Calculated properties

We ran r2SCAN+rVV10 on interstitial H at the coincidence interface of B20 CoSi(001) with two sheets of graphene (one solute atom per 0.77 nm², matched at 4:15 surface cells, rotated by 15°, graphene strained by 0.8% and -3%) (remark: not checked against measurements; an idealized interface, with no sites tried inside the graphene; may not be fully relaxed; the host has moments that may be an artifact; the interface was relaxed in a higher electronic state) and found that its free-surface segregation energy from an interstitial site in bulk CoSi (negative if bound) (solute on the graphene fracture surface) is 0.62 eV.
We ran r2SCAN meta-GGA on interstitial O at the coincidence interface of B20 CoSi(001) with Ta-terminated WC-type TaN(0001) (one solute atom per 1.54 nm², matched at 8:21 surface cells, rotated by 0°, TaN strained by -0.5% and -1.5%) (remark: not checked against measurements; an idealized interface, with no sites tried inside the TaN; may not be fully relaxed; the host has moments that may be an artifact; the interface was relaxed in a higher electronic state; the conductor would break within itself first) and found that its surface segregation energy of an interstitial solute from bulk CoSi onto the TaN fracture surface (< 0 when bound) is -6.74 eV.